Calculated properties

Within RPBE//rev-vdW-DF2, cyclo[C(CH2CH3)CH(O)CHCHCHCH](ads) + O(ads) → cyclo[C(CH2CH2)CH(O)CHCHCHCH](ads) + OH(ads) on Ru(10-15) is found to have an activation barrier from the separately adsorbed reactants of 1.82 eV.